First-principles data

Formula & Case & Functional & Remark & Result \\
\hline
amorphous In-Zn-O with In:Zn = 1:3 & Zn atom (bonded to 4 O; 3.89 Å from the defect) at an O vacancy holding two H (charge +2; as one H on metal and a hydroxyl; the missing O was bonded to 2 In and 2 Zn; nearest metals Zn at 1.8 Å, Zn at 2.3 Å, In at 2.5 Å, In at 2.6 Å and Zn at 2.8 Å) & HSE06 on r2SCAN geometries & such values missed their lab check; a learned potential made the glass & nuclear quadrupole coupling constant C_Q of ⁶⁷Zn 16.8 MHz \\
low-density a-InGaZnO$_{4}$ (ρ = 4.75 g/cm³) & Zn atom (bonded to 3 O; 3.90 Å from the defect) at an O vacancy holding one H (charge -1; as H on metal; the missing O was bonded to 2 In and 1 Ga; nearest metals Ga at 1.8 Å, In at 2.2 Å, Zn at 2.7 Å, Ga at 3.0 Å and In at 3.2 Å) & LAK on r2SCAN geometries & such values missed their lab check; a learned potential made the glass; it may ionize in a larger cell; metals trap two of the electrons, and in HSE06 such forms are almost never as stable as charge +1 & nuclear quadrupole coupling constant C_Q of ⁶⁷Zn 50.1 MHz \\
amorphous In-Zn oxide (In:Zn = 1:5) & Zn atom (bonded to 4 O at 1.94 to 2.02 Å), defect-free, quenched sample 2 & HSE06 on r2SCAN geometries & such values missed their lab check; a learned potential made the glass & nuclear quadrupole coupling constant C_Q of ⁶⁷Zn 15.5 MHz \\
non-crystalline In–Ga–Zn oxide with [In]:[Ga]:[Zn] = 2:1:1 & Zn atom (bonded to 5 O at 1.93 to 2.21 Å), defect-free, quenched sample 5 & HSE06 on r2SCAN geometries & such values missed their lab check; a learned potential made the glass & nuclear quadrupole coupling constant C_Q of ⁶⁷Zn -26.9 MHz \\
amorphous Ga-Zn oxide (Ga:Zn = 1:5) & Zn atom (bonded to 4 O; 3.70 Å from the defect) at an O vacancy holding two H (charge +2; as one H on metal and a hydroxyl; the missing O was bonded to 2 Ga and 1 Zn; nearest metals Ga at 1.4 Å, Zn at 1.9 Å, Ga at 2.3 Å, Zn at 3.6 Å and Zn at 3.6 Å) & DFT-r2SCAN & such values missed their lab check; a learned potential made the glass; includes a lasting rearrangement of the glass & nuclear quadrupole coupling constant C_Q of ⁶⁷Zn 27.9 MHz; EFG tensor asymmetry 0.53 \\
amorphous In-Zn-O with In:Zn = 1:1 & Zn atom (bonded to 4 O; 2.95 Å from the defect) at an O vacancy holding two H (charge 0; as two H on metals; the missing O was bonded to 3 In and 1 Zn; nearest metals Zn at 1.9 Å, In at 2.1 Å, In at 2.2 Å, In at 2.7 Å and Zn at 3.2 Å) & HSE06 on r2SCAN geometries & such values missed their lab check; a learned potential made the glass & nuclear quadrupole coupling constant C_Q of ⁶⁷Zn 11.0 MHz \\
non-crystalline In–Ga–Zn oxide with [In]:[Ga]:[Zn] = 1:3:6 & Zn atom (bonded to 4 O; 2.05 Å from the defect) at an O vacancy holding one H (charge -1; as H on metal; the missing O was bonded to 2 Ga and 2 Zn; nearest metals Ga at 1.3 Å, Zn at 1.8 Å, Zn at 2.0 Å, Zn at 3.1 Å and Ga at 3.6 Å) & HSE06 on r2SCAN geometries & such values missed their lab check; a learned potential made the glass; metals trap two of the electrons, and in HSE06 such forms are almost never as stable as charge +1; includes a lasting rearrangement of the glass; the sign means little, as η is near 1 & nuclear quadrupole coupling constant C_Q of ⁶⁷Zn 19.8 MHz \\
amorphous In-Ga-Zn oxide (In:Ga:Zn = 1:3:2) & Zn atom (bonded to 5 O; to 4 O without the defect; 3.07 Å from the defect) at an O vacancy holding two H (charge 0; as two H on metals; the missing O was bonded to 1 Ga and 3 Zn; nearest metals Ga at 1.8 Å, Zn at 2.0 Å, Zn at 2.2 Å, Zn at 2.2 Å and Ga at 3.0 Å) & HSE06 on r2SCAN geometries & such values missed their lab check; a learned potential made the glass & nuclear quadrupole coupling constant C_Q of ⁶⁷Zn -18.5 MHz \\